At the PBEsol on rescaled r2SCAN geometries level, the H-N interstitial pair in molybdenum (Mo) (No. 229) (cell with 108 lattice sites, solute–solute distance 3.56 Å, 1 bridging host atom, H 4-fold and N 6-fold coordinated to Mo) (remark: not checked against measurements; the interaction reaches far, so further shells and periodic images may matter) shows a binding energy Eb (positive values indicate an attractive interaction) of 0.072 eV.
According to r2SCAN+rVV10, a single Ag atom on free-standing graphene with an O-doped divacancy (4 rim C atoms replaced by O) (remark: this method missed its lab check) has an E_bind at the most favourable binding site, free-atom reference, positive when bound of 0.30 eV, an energy at the penetration transition state, referenced to the free atom of 1.51 eV, a formation energy at the most stable site, referenced to bulk Ag of 2.86 eV, an ETS for penetration vs. bulk Ag of 4.68 eV, a relative energy of the deepest site (zero: adatom on pristine sheet) of -0.03 eV and an energy at the top of the pass-through path measured from the adatom state on the pristine monolayer of 1.79 eV.